* reaction Ti(N(CH3)2)2Cl2(g) + 4 Al(CH3)2Cl(g) + 3/2 H2(g) → TiAl(s) + 3 Al(CH3)Cl2(g) + 2 CH3NCH2(g) + 5 CH4(g): RPBE//rev-vdW-DF2 (remark: this method missed its lab check, putting depositions too far uphill) ΔEel for the reaction -0.47 eV, Gibbs free energy change at 200 °C for gaseous reactants and products each at 1 bar -2.13 eV, Gibbs free energy change at 300 °C for gaseous reactants and products each at 1 bar -2.48 eV, Gibbs free energy change at 400 °C for gaseous reactants and products each at 1 bar -2.82 eV
* O interstitial near the amorphous HfO2/amorphous In3GaZn2O8 interface, 1.8 Å into the amorphous In3GaZn2O8 from interface 1, bonded to 1 Hf + 1 In + 1 O at charge +2, bonded to 2 Hf + 1 Zn at charge -2: hybrid DFT (HSE06) (remark: one site in one model; its depth differs with its charge) total spin magnetization in charge state +2 0.00 Bohr magnetons, length of the shortest bond formed by the O atom, with O, in the +2 charge state 1.404 Å, IAO charge of the O atom, charge state +2 -0.42 e
* amorphous SiO2 with 4.1 OH/nm², reaction O-H* + Hf(NEtMe)4 → O-Hf(NEtMe)3* + HNEtMe (Hf(NEtMe)4 = tetrakis(ethylmethylamido)hafnium) at a full inhibitor layer of butylphosphonic acid (bound by BuPO3H2 + OH* → PC4H10O3* + H2O; 3.4 per nm²), less one molecule per cell,, 1.45 nm² cell, gas at 10 Pa: transition-state theory on HSE06-D3(BJ)//r2SCAN+rVV10 (remark: not checked against measurements; an unconfirmed saddle; one patch of a glass that a learned potential made; the separated products may be too high; the slab has a lower form; with estimated vibrations) log10(net TOF / s⁻¹) at 150 °C, without competing reactions -0.5, log10(net TOF / s⁻¹) at 250 °C, without competing reactions -1.9, log10(net TOF / s⁻¹) at 350 °C, without competing reactions -2.9
* polar orthorhombic (Pca21) ZrO2 with La on 6.25% of the cation sites and Ta on 6.25% of the cation sites, (001) film at 0% biaxial strain, one quasi-random Zr28La2Ta2O64 cell: r2SCAN+rVV10 (remark: not checked against measurements) εr^S (static, mean) 27.0, ε⊥ (static, normal to the film plane, fixed strain) 29.2, mean high-frequency relative permittivity 5.07, εa at fixed strain (static, long axis) 22.7, static relative permittivity εr along the b axis at constant strain 29.2, static dielectric tensor component ε33 at fixed strain, with 3 along the polar axis c 29.2
* Si(100)-(2×1) with two H per dimer, one on each dimer atom, reaction HfI4 → HfI3* + I* (opening one of the surface's Si-Si bonds), 1.18 nm² cell, gas at 10 Pa: transition-state theory on r2SCAN+rVV10 (remark: this method missed its lab check on sticking probabilities; a lower path may exist; with estimated vibrations) log10 of the frequency factor for reaction of the adsorbed molecule in s⁻¹ at 250 °C 12.1, base-10 logarithm of the unimolecular rate constant from the adsorbed state in s⁻¹ at 250 °C -10.9
* amorphous Ta2O5 with 4.7 OH per nm², reaction O-H* + MoO2(acac)2 → O-MoO(OH)(acac)2* (MoO2(acac)2 = bis(acetylacetonato)dioxomolybdenum), 1.27 nm² cell: r2SCAN+rVV10 (remark: one patch of a glass that a learned potential made; the slab has a lower form) H–O bond length of the newly formed bond in the product 1.01 Å, Mo–O bond length of the newly formed bond in the product 2.10 Å
* La6Pd13Zn4 (space group Im-3m), r2SCAN structure: hybrid DFT (HSE06) product of bulk resistivity and electron mean free path, ρ₀λ, for constant mean free path 27.3 ×10⁻¹⁶ Ω m²
* first transition state in the aqueous cleavage of the B-N bond of B(NH2)(OH)-NHB(NH2)2 (a cluster model of boron nitride) by F⁻, 3 further explicit waters, etchant at 1 mol/L, associative path; at this point: B-F forms: ωB97M-V/SMD//B3LYP-D4 Wiberg bond order (WBO) of the boron–nitrogen bond to the leaving group 0.94, IAO atomic charge at the B centre 0.81 e, IAO atomic charge on the departing N atom -0.85 e, Wiberg bond order of the B–F bond being formed 0.31